DFT results

r²SCAN+U gives Mn2TiF8 (space group C2/m) an absolute value of the nuclear quadrupole coupling constant of titanium of 17.0 MHz and a max. NQR freq. (Ti) of 3.62 MHz.